B2 TiRu, As_Ti defect, 1 of 16 replaced / HSE06 / substitution energy: 0.77 eV
Ag2Cu3 [P4/mmm], (100) surface, 4.2-Å-thick slab / PBEsol / theoretical band gap: 0.00 eV
Ba5Mg4Ga [P4/mmm], (110) surface, 8.8-Å-thick slab / HSE06 / theoretical band gap: 0.00 eV
CaRuCoSi2 [I-4m2], (100) surface, 6.0-Å-thick slab / PBEsol / density of states within about 0.2 eV of the Fermi level: 0.807 states/eV per atom
Sc5Pt4Zn [P4/mmm], Pd_Pt defect (next to 5 Pt, 8 Sc and 1 Zn), 1 of 16 replaced / r2SCAN / density of states within about 0.4 eV of the Fermi level: 0.574 states/eV per atom
Pd7Cu2 [P-31m], Zn substituting for Cu, 25% Zn / r2SCAN / density of states within about 0.4 eV of the Fermi level: 1.108 states/eV per atom
BeZnTe2 [Pmc21], neutral Zn_Te defect (site 1 of 2), 32-atom host supercell / DD-RSH-CAM / theoretical widest gap near the Fermi level: 1.247 eV / theoretical gap between filled and empty levels: 1.247 eV / net spin moment of the cell: 2 μB
Ca2Pd6Sb [C2/m], Au_Pd defect (10-fold site), 1 of 24 replaced / rMS-RPBEl (remark: doubtful: it includes the strain energy of another functional's geometry) / substitution energy: 0.03 eV
Pt2PdB [Cmcm], (100) surface, 8.4 Å film / PBEsol / density of states within about 0.2 eV of the Fermi level: 0.569 states/eV per atom
CuNi2In [Cmcm] / TM / theoretical band gap: 0.00 eV
Ba2MgAu [R3m], (11-20) surface, 14.2-Å-thick slab / HSE06 (remark: doubtful: it includes the strain energy of another functional's geometry) / surface energy: 0.42 J/m2
AuCu2 [I4/mmm], (110) surface, 4.3-Å-thick slab / HSE06 / work function: 4.86 eV
Zn2TaN3 [Cmc21] / HSE06 / volume: 12.7 Å³/atom
Cs3Rb2CuSb2 [R-3m] / PBEsol / theoretical smallest direct gap: 1.345 eV
W2Mo2GeSi7 [Cm], neutral v_W defect (next to 2 Ge and 8 Si), 36-atom host supercell / r2SCAN / mean outward shift of the defect site's first shell of neighbours: -0.043 Å / largest shift of a host atom: 0.168 Å
In6GaAlN8 [P3m1], neutral He_i defect, 32-atom host supercell, chemical potentials taken from the elemental phases / r²SCAN+rVV10 (remark: doubtful: it includes the strain energy of another functional's geometry) / defect formation energy: 1.10 eV
CaLaCo4Ge4 [P4/mmm], Zr_La defect, 1 of 4 replaced / PBEsol / substitution energy: 0.67 eV
Sr2B2S5 [P1], neutral S_i defect, 36-atom host supercell, chemical potentials taken from the elemental phases / PBEsol / defect formation energy: 0.12 eV
VSiC2 [P3m1], Bi_Si defect (site 2 of 3), 1 of 12 replaced / HSE06 / density of states within about 0.4 eV of the Fermi level: 0.227 states/eV per atom
ordered Mg0.5Hg0.5S [Cm] / r2SCAN / bulk modulus: 52 GPa
Ru3RhAl4 [P4/mmm] / SOGGA (remark: doubtful: it includes the strain energy of another functional's geometry) / energy of formation: -0.75 eV/atom
LuTaO4 [C2/m], (110) surface, 11.3-Å-thick slab / HSEsol+SOC / ionization energy: 7.63 eV
HfTiV2Se8 [C2/m], 2D slab, 1 ML / vdW-DF-cx / work function: 5.56 eV
CdCN2 [I-42d], (110) surface, 13.8 Å film / r²SCAN+D3(BJ) / electron affinity: 3.66 eV